First-principles data

TiRu2Pt2Al3 (P4mm)
functional: DFT (PBEsol)
average DOS within approximately ±0.4 eV of the Fermi level: 0.349 states/eV per atom

NiAu5In4 (P-1), Ga(In) center (next to 4 Au and 2 Ni), 1 in 12
functional: DFT (r2SCAN)
average DOS within approximately ±0.4 eV of the Fermi level: 0.378 states/eV per atom

ScCuZnAl (F-43m), Sc(Zn)[0] center, 32-atom cell
functional: AM05
average DOS within approximately ±0.4 eV of the Fermi level: 0.399 states/eV per atom

Nb5Si3 (Fmmm)
functional: HISS
average DOS within approximately ±0.4 eV of the Fermi level: 0.295 states/eV per atom

MgVGe (P4/nmm), Ge(i)[0] center, 24-atom cell
functional: hybrid DFT (HSE06)
average DOS within approximately ±0.4 eV of the Fermi level: 0.207 states/eV per atom

Ag8Cu (P-31m), Cu(Ag)[0] center (next to 9 Ag and 3 Cu), 27-atom cell
functional: DFT (PBEsol)
remark: doubtful
average DOS within approximately ±0.4 eV of the Fermi level: 0.291 states/eV per atom

TiCuAl (I4mm), Au substituting for Cu, 1 in 9
functional: AM05
average DOS within approximately ±0.4 eV of the Fermi level: 0.714 states/eV per atom

Mg3Y2Cu2 (Cmmm)
functional: r2SCAN+rVV10
average DOS within approximately ±0.4 eV of the Fermi level: 0.619 states/eV per atom

Zr2TiSn (P4/mmm), Hf(Zr) center, 1 in 16
functional: HSE12
average DOS within approximately ±0.4 eV of the Fermi level: 0.771 states/eV per atom

ZrMo6P4 (P-6m2)
functional: DFT (PBEsol)
average DOS within approximately ±0.4 eV of the Fermi level: 0.696 states/eV per atom

VZrS2Se2 (P-3m1), As(Se) center, 12.5% As
functional: vdW-DF-cx
average DOS within approximately ±0.4 eV of the Fermi level: 0.439 states/eV per atom
spin polarization near E_F: 52.89 %
net spin magnetic moment per cell: 3.31 μB
largest local spin magnetic moment μ_spin: 1.107 μB

Hf2S (P63/mmc), Mo(Hf) center, 1 in 16
functional: vdW-DF-C09
average DOS within approximately ±0.4 eV of the Fermi level: 0.572 states/eV per atom

YFe2Ge2 (I4/mmm), As(Ge) center, 25% As
functional: DFT (PBEsol)
average DOS within approximately ±0.4 eV of the Fermi level: 0.915 states/eV per atom
net spin magnetic moment per cell: 0.000 μB
largest local spin magnetic moment μ_spin: 0.000 μB
spin polarization near E_F: -3.57 %

Sn4Ge11Si (P3m1), neutral Sn vacancy (site 2 of 4), 48-atom cell
functional: hybrid DFT (HSE06)
average DOS within approximately ±0.4 eV of the Fermi level: 0.124 states/eV per atom

La2Sc2BiSb (I4mm)
functional: DFT (PBEsol)
average DOS within approximately ±0.4 eV of the Fermi level: 1.393 states/eV per atom
isotropic shear modulus μ (Hill approximation): 30.38 GPa
Young's modulus (Voigt–Reuss–Hill average): 78.87 GPa
C11: 96.04 GPa
C12: 52.22 GPa
C13: 42.58 GPa

Sr6NiPt (P312)
functional: DFT (r2SCAN)
remark: doubtful: the average over energy may be far from the value at the Fermi level itself, and can even change the other way
average DOS within approximately ±0.4 eV of the Fermi level: 0.647 states/eV per atom

CeNi2P2 (I4/mmm), V(Ce)[0] center, 25-atom cell
functional: DFT (r2SCAN)
remark: doubtful: the average over energy may be far from the value at the Fermi level itself, and can even change the other way
average DOS within approximately ±0.4 eV of the Fermi level: 1.103 states/eV per atom

TiPd12Sn3 (P4/mmm), Ga(Sn) center (site 2 of 2), 1 in 6
functional: DFT (r2SCAN)
average DOS within approximately ±0.4 eV of the Fermi level: 0.337 states/eV per atom

MgLaSn (P4/nmm), V(La)[0] center, 24-atom cell
functional: DFT (PBEsol)
average DOS within approximately ±0.4 eV of the Fermi level: 0.657 states/eV per atom

Ga2Al3 (R-3m), Pb substituting for Al (next to 6 Al and 6 Ga), 1 in 21
functional: hybrid DFT (HSE06)
average DOS within approximately ±0.4 eV of the Fermi level: 0.332 states/eV per atom

GaAl3N2Sb2 (Cmm2), Se(Sb) center, 1 in 8
functional: MS-B86bl
average DOS within approximately ±0.4 eV of the Fermi level: 0.217 states/eV per atom

Pt4NiCu11 (Fmmm), Mg(Cu) center (site 5 of 5), 1 in 22
functional: r2SCAN+SOC
average DOS within approximately ±0.4 eV of the Fermi level: 0.573 states/eV per atom

ScCu5 (F-43m)
functional: hybrid DFT (HSE06)
average DOS within approximately ±0.4 eV of the Fermi level: 0.427 states/eV per atom

Au2Cu (P-62m), N(i)[0] center, 27-atom cell
functional: DFT (r2SCAN)
average DOS within approximately ±0.4 eV of the Fermi level: 0.293 states/eV per atom

NaCl-type InSe, Ru(In) center, 1 in 16
functional: optB86b-vdW
average DOS within approximately ±0.4 eV of the Fermi level: 0.397 states/eV per atom

Fe3Co4NiB4 (Amm2), Pt substituting for Fe (next to 4 B, 6 Co, 4 Fe and 1 Ni), 1 in 9
functional: HSE03
remark: doubtful: the run may have ended in a false, metastable or unconverged electronic or spin state
average DOS within approximately ±0.4 eV of the Fermi level: 0.300 states/eV per atom
spin polarization near E_F: -28.95 %
net spin magnetic moment per cell: 39.98 μB
largest local spin magnetic moment μ_spin: 2.992 μB

D019 WIr3 (P63/mmc), Cu(W) center, 1 in 6
functional: HISS
average DOS within approximately ±0.4 eV of the Fermi level: 0.290 states/eV per atom

Ca2FeWO6 (R3), Mo(W) center, 1 in 4
functional: DFT (r2SCAN)
remark: doubtful
average DOS within approximately ±0.4 eV of the Fermi level: 0.192 states/eV per atom
spin polarization near E_F: -99.97 %
net spin magnetic moment per cell: 16 μB
largest local spin magnetic moment μ_spin: 3.831 μB

Mg2TiGa (P4/mmm), Ga(Mg)[0] center, 32-atom cell
functional: DFT (r2SCAN)
average DOS within approximately ±0.4 eV of the Fermi level: 0.500 states/eV per atom

LaAg5Zn7 (C2)
functional: SG4
average DOS within approximately ±0.4 eV of the Fermi level: 0.461 states/eV per atom

NbTi2Si2C5 (P3m1), Ga(Si) center (site 1 of 2), 1 in 8
functional: hybrid DFT (HSE06)
average DOS within approximately ±0.4 eV of the Fermi level: 0.226 states/eV per atom

La3Pd (Cmcm), V(Pd)[0] center, 24-atom cell
functional: OFR2
average DOS within approximately ±0.4 eV of the Fermi level: 1.432 states/eV per atom